DFT results

When ScMoF6 [Fm-3m] is calculated with r2SCAN+U, the density is 3.14 g/cm³ and the energy above competing phases is 6 meV/atom. When NaSbS2 (β, NaCl type, high-temperature modification, Fm-3m) is measured, the density is 3.54 g/cm³ (directly measured, not X-ray density). When NaSbS<sub>2</sub> (sodium antimony disulfide) [R-3m] is calculated with DFT (r2SCAN), the density is 3.79 g/cm³ and the energy above competing phases is 63 meV/atom.